Simulation summary

Task: estimate the r²SCAN result for InPt<sub>2</sub>Sc<sub>4</sub> in P6<sub>3</sub>/mmc, No. 194.
Answer: absorption of a small sphere in water (400 to 700 nm) 22 μm²/μm³ and absorption of a small sphere in water (700 to 1350 nm) 6.0 μm²/μm³

Q: What does r²SCAN give for Zr3Ru5Si2 in P4/mbm?
A: The absorption of a small sphere in water (400 to 700 nm) is 8.4 μm²/μm³ and the absorption of a small sphere in water (700 to 1350 nm) is 2.4 μm²/μm³.

Q: What does r²SCAN give for InAuHf<sub>4</sub>C<sub>2</sub> in P-6m2, No. 187?
A: The absorption of a small sphere in water (400 to 700 nm) is 17 μm²/μm³ and the absorption of a small sphere in water (700 to 1350 nm) is 6.0 μm²/μm³.

Task: estimate the r²SCAN result for GaPt<sub>4</sub>Ba<sub>2</sub>Sb<sub>3</sub> in P-4m2, No. 115.
Answer: absorption of a small sphere in water (400 to 700 nm) 24 μm²/μm³ and absorption of a small sphere in water (700 to 1350 nm) 7.4 μm²/μm³

Q: What does r²SCAN give for Sr2Ag5Al5 in Amm2?
A: The absorption of a small sphere in water (400 to 700 nm) is 15 μm²/μm³ and the absorption of a small sphere in water (700 to 1350 nm) is 5.3 μm²/μm³.

Task: estimate the r²SCAN result for Pt<sub>4</sub>IrRh<sub>3</sub> in C2/m, No. 12.
Answer: absorption of a small sphere in water (400 to 700 nm) 7.6 μm²/μm³ and absorption of a small sphere in water (700 to 1350 nm) 1.5 μm²/μm³

Task: estimate the r²SCAN result for Al<sub>4</sub>Ag<sub>5</sub>Ba<sub>2</sub>Ge in Amm2, No. 38.
Answer: absorption of a small sphere in water (400 to 700 nm) 13 μm²/μm³ and absorption of a small sphere in water (700 to 1350 nm) 4.6 μm²/μm³

Q: What does r²SCAN give for Ir<sub>3</sub>Co<sub>3</sub>Mo<sub>2</sub> in P-6m2, No. 187?
A: The absorption of a small sphere in water (400 to 700 nm) is 6.1 μm²/μm³ and the absorption of a small sphere in water (700 to 1350 nm) is 2.3 μm²/μm³.

Task: estimate the r²SCAN result for Au<sub>6</sub>Ba<sub>2</sub>Si<sub>3</sub> in P-62m, No. 189.
Answer: absorption of a small sphere in water (400 to 700 nm) 21 μm²/μm³ and absorption of a small sphere in water (700 to 1350 nm) 6.3 μm²/μm³

Task: estimate the r²SCAN result for Ga<sub>2</sub>CuMgSc<sub>4</sub> in R-3m, No. 166.
Answer: absorption of a small sphere in water (400 to 700 nm) 16 μm²/μm³ and absorption of a small sphere in water (700 to 1350 nm) 4.6 μm²/μm³

Q: What does r²SCAN give for Pt<sub>2</sub>ScGe in P6<sub>3</sub>/mmc, No. 194?
A: The absorption of a small sphere in water (400 to 700 nm) is 14 μm²/μm³ and the absorption of a small sphere in water (700 to 1350 nm) is 5.7 μm²/μm³.

Task: estimate the r²SCAN result for V<sub>4</sub>Ta<sub>2</sub>C<sub>3</sub>P<sub>3</sub> in C2/c, No. 15.
Answer: absorption of a small sphere in water (400 to 700 nm) 12 μm²/μm³ and absorption of a small sphere in water (700 to 1350 nm) 5.1 μm²/μm³

Task: estimate the r²SCAN result for Sn<sub>4</sub>NiBa<sub>3</sub> in Pmmn, No. 59.
Answer: absorption of a small sphere in water (400 to 700 nm) 15 μm²/μm³ and absorption of a small sphere in water (700 to 1350 nm) 6.6 μm²/μm³

Q: What does r2SCAN+rVV10 give for C<sub>18</sub>H<sub>8</sub>N<sub>5</sub>S<sub>2</sub> in P2<sub>1</sub>/m, No. 11?
A: The absorption of a small sphere in water (400 to 700 nm) is 6.6 μm²/μm³ and the absorption of a small sphere in water (700 to 1350 nm) is 3.1 μm²/μm³.

Task: estimate the r²SCAN result for Ir<sub>2</sub>YB<sub>2</sub> in Fddd, No. 70.
Answer: absorption of a small sphere in water (400 to 700 nm) 12 μm²/μm³ and absorption of a small sphere in water (700 to 1350 nm) 11 μm²/μm³

Task: estimate the r²SCAN result for WNi12Ge3 in P4/mmm.
Answer: absorption of a small sphere in water (400 to 700 nm) 13 μm²/μm³ and absorption of a small sphere in water (700 to 1350 nm) 2.6 μm²/μm³

Task: estimate the r²SCAN result for ScCaB<sub>4</sub> in P6/mmm, No. 191.
Answer: absorption of a small sphere in water (400 to 700 nm) 18 μm²/μm³ and absorption of a small sphere in water (700 to 1350 nm) 13 μm²/μm³

Q: What does r²SCAN give for PrRu2Ge2 in I4/mmm?
A: The absorption of a small sphere in water (400 to 700 nm) is 17 μm²/μm³ and the absorption of a small sphere in water (700 to 1350 nm) is 7.7 μm²/μm³.

Task: estimate the r²SCAN result for Al<sub>4</sub>PdTi<sub>3</sub> in P4/mmm, No. 123.
Answer: absorption of a small sphere in water (400 to 700 nm) 17 μm²/μm³ and absorption of a small sphere in water (700 to 1350 nm) 5.7 μm²/μm³

Task: estimate the r²SCAN result for Au<sub>4</sub>La<sub>3</sub>Sr in P4/mmm, No. 123.
Answer: absorption of a small sphere in water (400 to 700 nm) 37 μm²/μm³ and absorption of a small sphere in water (700 to 1350 nm) 7.2 μm²/μm³

Q: What does r²SCAN give for ZrTaC2 in P4/mmm?
A: The absorption of a small sphere in water (400 to 700 nm) is 14 μm²/μm³ and the absorption of a small sphere in water (700 to 1350 nm) is 13 μm²/μm³.

Task: estimate the r²SCAN result for NdPt2B in P6222.
Answer: absorption of a small sphere in water (400 to 700 nm) 15 μm²/μm³ and absorption of a small sphere in water (700 to 1350 nm) 4.6 μm²/μm³

Task: estimate the r²SCAN result for Al<sub>4</sub>TaTi<sub>5</sub> in P4/mmm, No. 123.
Answer: absorption of a small sphere in water (400 to 700 nm) 15 μm²/μm³ and absorption of a small sphere in water (700 to 1350 nm) 4.0 μm²/μm³

Q: What does r²SCAN give for InPdBa in C2/m, No. 12?
A: The absorption of a small sphere in water (400 to 700 nm) is 30 μm²/μm³ and the absorption of a small sphere in water (700 to 1350 nm) is 5.7 μm²/μm³.

Task: estimate the r²SCAN result for Al<sub>2</sub>GaAuCa in I4mm, No. 107.
Answer: absorption of a small sphere in water (400 to 700 nm) 12 μm²/μm³ and absorption of a small sphere in water (700 to 1350 nm) 7.0 μm²/μm³

Q: What does r²SCAN give for Al<sub>3</sub>Ir<sub>2</sub>Ba in Cmcm, No. 63?
A: The absorption of a small sphere in water (400 to 700 nm) is 21 μm²/μm³ and the absorption of a small sphere in water (700 to 1350 nm) is 7.2 μm²/μm³.

Task: estimate the r²SCAN result for GaPdY in P-6m2, No. 187.
Answer: absorption of a small sphere in water (400 to 700 nm) 33 μm²/μm³ and absorption of a small sphere in water (700 to 1350 nm) 4.6 μm²/μm³

Q: What does r2SCAN+rVV10 give for SnLa<sub>2</sub>Se<sub>5</sub> in Pbam, No. 55?
A: The absorption of a small sphere in water (400 to 700 nm) is 6.8 μm²/μm³ and the absorption of a small sphere in water (700 to 1350 nm) is 3.3 μm²/μm³.

Q: What does r2SCAN+rVV10 give for Mo<sub>2</sub>TiTe<sub>6</sub> in C2/m, No. 12?
A: The absorption of a small sphere in water (400 to 700 nm) is 8.5 μm²/μm³ and the absorption of a small sphere in water (700 to 1350 nm) is 4.9 μm²/μm³.

Q: What does r²SCAN give for Fe2Rh3Cu in P4/mmm?
A: The absorption of a small sphere in water (400 to 700 nm) is 11 μm²/μm³ and the absorption of a small sphere in water (700 to 1350 nm) is 3.5 μm²/μm³.

Task: estimate the r²SCAN result for Pt<sub>4</sub>Sc<sub>2</sub>Si<sub>3</sub> in Cmce, No. 64.
Answer: absorption of a small sphere in water (400 to 700 nm) 15 μm²/μm³ and absorption of a small sphere in water (700 to 1350 nm) 5.3 μm²/μm³

Task: estimate the r²SCAN result for Sn<sub>3</sub>CuBa in I4mm, No. 107.
Answer: absorption of a small sphere in water (400 to 700 nm) 13 μm²/μm³ and absorption of a small sphere in water (700 to 1350 nm) 4.1 μm²/μm³